First-principles data

[r2SCAN+rVV10] bare copper(111), reaction Ru(EtCp)2 → Ru(EtCp)* + EtCp* (Ru(EtCp)2 = bis(ethylcyclopentadienyl)ruthenium) at a full inhibitor layer of butylsilane (bound by SiH3(nBu) → SiC4H11* + ½ H2; 6.1 per nm²), less one molecule per cell,, A = 1.48 nm² per cell (remark: not checked against measurements; a surface atom is drawn up, over an unknown barrier; from a constrained structure, not a true saddle; its electronic state is in doubt): ΔE‡ relative to the separated reactants = 4.70 eV, activation energy Ea referenced to the adsorbed state = 5.55 eV
[r2SCAN+rVV10] native oxide of tungsten, modeled as amorphous WO₃ with 4.1 OH per nm², H2 adsorbed on a full inhibitor layer of trimethoxy(propyl)silane (bound by Si(nPr)(OMe)3 + H* → SiC5H13O2* + CH4O; 2.0 per nm²), A = 1.46 nm² per cell (remark: this method missed its lab check on layers' densities and losses; one patch of a glass that a learned potential made): ΔE_ads for the molecularly adsorbed state (negative = stable) = -0.06 eV
[transition-state theory on rev-vdW-DF2//r2SCAN+rVV10] bare tungsten(110), H2O adsorbed on a full inhibitor layer of butylamine (bound by BuNH2 → C4H10N* + ½ H2; 6.1 per nm²), A = 1.48 nm² per cell (remark: r2SCAN+rVV10 missed its lab check on layers' densities and losses): log10 of the molecular desorption rate constant in s⁻¹ at 150 °C = 12.8, log10 of the molecular desorption rate constant in s⁻¹ at 250 °C = 12.8, log10 of the molecular desorption rate constant in s⁻¹ at 350 °C = 12.7, log10 of the molecular desorption rate constant in s⁻¹ at 450 °C = 12.7
[transition-state theory on ωB97M-V//r2SCAN+rVV10] alpha-cristobalite SiO₂(101) with 4.9 surface Si-H sites/nm², reaction Si-H* + Hf(MeCp)2Me(OMe) → Si-Hf(MeCp)2(OMe)* + CH4 (Hf(MeCp)2Me(OMe) = methoxo(methyl)bis(methylcyclopentadienyl)hafnium), 1.63 nm² supercell, gas pressure 10 Pa (remark: r2SCAN+rVV10 missed its lab check on sticking probabilities; with estimated vibrations): log₁₀ of the net reaction rate per surface site (s⁻¹) at 150 °C, side reactions ignored = -20.0, log₁₀ of the net reaction rate per surface site (s⁻¹) at 250 °C, side reactions ignored = -17.0, log₁₀ of the net reaction rate per surface site (s⁻¹) at 350 °C, side reactions ignored = -14.9, log₁₀ of the net reaction rate per surface site (s⁻¹) at 450 °C, side reactions ignored = -13.4